First-principles data

compound  space group  case  method  remark  result
In-Ga-Zn oxide (amorphous, 1:1:2 metal atomic ratio)  -  O atom (bonded to 1 In and 3 Zn; 3.53 Å from the defect) at an O vacancy (charge 0; the missing O was bonded to 2 In and 2 Zn; nearest metals Zn at 1.6 Å, In at 1.9 Å, In at 2.4 Å, Zn at 2.6 Å and Ga at 3.3 Å)  DFT (r2SCAN)  not checked against measurements; a learned potential made the glass; with the core hole its sign may differ  O 1s XPS binding energy shift (initial-state approximation) referenced to the mean of all O sites in the defect-free film 0.03 eV; initial-state ΔBE(O 1s) vs. the same atom without the defect -0.13 eV
rutile TiO2  P42/mnm  Ga on Ti's site next to a vacancy of O, charge +2, spin 1/2, about C1 symmetry, nucleus: O with 2 Ti at 1.90 to 2.01 Å and 1 Ga at 1.95 Å, 2.68 Å from the atom with the most spin  r2SCAN on HSE06 geometries  -  ¹⁷O nuclear quadrupole coupling e²Qq/h -3.01 MHz; Voronoi spin population of the atom 0.024 electrons
wurtzite BeO  -  Ga at the Be position, defect charge of +1  PBEsol (partly with r2SCAN force constants) + T-matrix  not checked against measurements; the defect's scattering is probably a little low; a charged defect's resonance can depend on the cell's size  minimum resonant phonon-scattering frequency, sharp or broad, from the phase shifts δ(ω) 5.0 THz
In-Ga-Zn oxide (amorphous, 10:1:1 metal atomic ratio)  -  O atom (bonded to 2 In and 1 Ga; 3.03 Å from the defect) at an O vacancy with one H 3.6 Å away (charge -1; as H on metal; the missing O was bonded to 3 In and 1 Zn; the metals nearest to the vacant site are In at 1.7 Å, In at 2.0 Å, In at 2.3 Å, In at 3.5 Å and In at 3.9 Å)  LAK on r2SCAN geometries  such values missed their lab check; a learned potential made the glass; it may ionize in a larger cell; metals trap two of the electrons, and in HSE06 such forms are almost never as stable as charge +1  ¹⁷O quadrupole coupling C_Q (eQV_zz/h) 4.05 MHz